pristine m-WO3(001), ordered monolayer of the phosphonic acid C11H26NO3P (R-PO(OH)2 → RPO3H* + H*, R = 11-aminoundecyl, H* on a surface anion), coverage 1.84 molecules nm⁻², 1 per surface cell / BEEF-vdW on rev-vdW-DF2 geometries (remark: not checked against measurements; protons moved, so the layer isn't quite the equation's product) / ΔE_rxn per molecule (vs uncoated surface + gas, negative if favourable) -2.24 eV
thermal Ir ALD on Ir(211) (Ir(acac)3 + H2), doses: 10 Pa for 2 s then 100 Pa for 10 s, with 5 s purges, acac: acetylacetonate / a mean-field microkinetic model on r2SCAN+rVV10//rev-vdW-DF2 (worse than guessing on published processes) (remark: this model missed its lab check; every site acts as a step edge in the model; the model has no sink for the precursor's carbon, so any that stays limits growth; no sign that the precursor is stable) / ALD process window, max. temperature (50–400 °C scanned) 400 °C
amorphous indium zinc oxide with an atomic In:Zn ratio of 5:1, In atom (bonded to 6 O; 3.15 Å from the defect) at interstitial H (charge -1; as H on metal; nearest metals In at 1.8 Å, Zn at 1.9 Å, In at 2.8 Å, Zn at 2.9 Å and In at 2.9 Å) / LAK on r2SCAN geometries (remark: such values missed their lab check, which had only other elements; a learned potential made the glass; usually not the lowest form at this charge) / ¹¹⁵In quadrupole coupling C_Q (eQV_zz/h) -349 MHz
a single Cu adatom on Ag(111) under 3% of biaxial tension / r2SCAN+rVV10 (remark: not checked against measurements) / minimum activation energy for surface diffusion by hopping 0.080 eV
2 × 1 H-covered (001) surface of cubic 3C-SiC, reaction SiHCl(g) + H* → SiH2Cl* (insertion in a surface bond) at a surface Si atom, in-plane supercell area 1.52 nm² / ωB97M-V//r2SCAN+rVV10 (remark: not checked against measurements) / ΔE_ads before reaction (negative if bound) -0.60 eV / reaction energy relative to the separated reactants -1.97 eV
CF2 adsorbed on H-terminated Ge(111), with one H on each top Ge atom, associative (non-dissociative) adsorption at 0.80 nm⁻² / r2SCAN+rVV10 (remark: not checked against measurements; at best metastable, as a reacted form is lower in r2SCAN+rVV10) / adsorption energy E_ads (negative = exothermic) -0.28 eV
amorphous InGaZnO4 cooled from the melt at 270 K/ps, Zn atom (bonded to 3 O; to 4 O without the defect; 1.91 Å from the defect) at an O vacancy with one H 4.6 Å away (charge +1; as H on metal; the missing O was bonded to 1 In and 3 Zn; the metals nearest to the vacant site are Zn at 1.9 Å, Zn at 2.3 Å, In at 2.6 Å, Zn at 2.9 Å and Ga at 3.2 Å) / r2SCAN meta-GGA (remark: not checked against measurements; a learned potential made the glass; includes a lasting rearrangement of the glass; without the cell's charged background, about 0.2 eV higher per unit of positive charge; with the core hole its sign may differ) / Zn 1s BE shift (initial state only) vs. mean Zn BE of the defect-free film 0.54 eV / initial-state ΔBE(Zn 1s) vs. the same atom without the defect 0.73 eV
reaction Ni(tmeda)Cl2* → Ni(tmeda)Cl* + Cl* on Ni/Si-terminated NiSi(010) (axes b < a < c), tmeda: tetramethylethylenediamine / optB88-vdW//rev-vdW-DF2 (remark: the same calculation in rev-vdW-DF2 missed its lab check; the barrier may be too low, as DFT didn't follow the whole path; it probably has a faster way to split) / forward activation barrier from the adsorbed reactant 0.15 eV / transition-state energy referenced to the vapour-phase reactant -2.90 eV
Ti in place of one Si atom in the top plane of the Si-terminated C49-TiSi2(021) surface, axes a < c < b / r2SCAN+rVV10 on rescaled rev-vdW-DF2 geometries (remark: the same calculation in rev-vdW-DF2 missed its lab check on pure metals; the real surface would probably be partly covered by its own adatoms; metastable, as the impurity lies lower away from the site) / formation energy of substitutional Ti on the Si site (referenced to the elemental solids) 0.78 eV / segregation energy E_seg with respect to the same type of site at a depth of 5.4 Å (negative if this site is favoured) 0.25 eV
surface-hydroxylated (0001) α-Al2O3 (areal density of bridging OH = 15.3 nm⁻²), O atom (in Cl3HOW; bonded to H and W; accepting an H bond from O) of the adsorbed product of the step O-WCl4* + H2O → O-WCl3(OH)* + HCl (earlier: WCl5 binds at O-H and loses Cl as HCl), areal coverage of 0.73 per square nanometer / PBEsol ΔSCF on r2SCAN+rVV10 geometries (remark: its lab check passed, but had no case like this; the product may have lower forms) / O 1s core-level binding energy (CLBE, from the surface's pre-adsorption vacuum level, aligned to one measured peak) 535.56 eV / E_B(O 1s) − E_B(substrate O 1s) 1.22 eV
amorphous Ga2O3, O atom (bonded to 3 Ga; 3.38 Å from the defect) at an O vacancy holding one H (charge -1; as H on metal; the missing O was bonded to 3 Ga; nearest metals Ga at 1.6 Å, Ga at 1.9 Å, Ga at 2.1 Å, Ga at 3.2 Å and Ga at 3.4 Å) / r2SCAN meta-GGA (remark: such values missed their lab check; a learned potential made the glass; metals trap two of the electrons) / ¹⁷O QCC (C_Q) 5.71 MHz / asymmetry parameter η of the electric field gradient tensor 0.69
the gas-phase dissociation PdCpH → PdCp + H / B2GP-PLYP-D3(BJ)//ωB97X-D3(BJ) (remark: not checked against measurements; a structure keeps a stray imaginary mode) / dissociation energy at 0 K 2.55 eV